cerium palladium germanide CePd2Ge2 [#139], substitutional indium impurity at the germanium site, 25% In substitution by PBEsol → net μ_spin per cell 1.5 μB, largest local magnetic moment (spin contribution) 0.704 μB, DOS within ~0.4 eV of E_F 2.031 states/eV per atom, spin polarization near the Fermi level 49.94 %
Pd-Sn compound Pd5Sn [#65] by HSE06 → calculated band gap E_g 0.00 eV
calcium lanthanum iron oxide CaLa3Fe4O12 [#6] by PBEsol+DMFT → largest long-lived d-shell local moment in the paramagnetic state 4.415 μB, largest instantaneous d-electron local moment 4.482 μB
Pb3SnSe3Te [#99], (110) slab, 15.7 Å slab by HISS → calculated smallest valence-to-conduction band gap at the same k-point 0.540 eV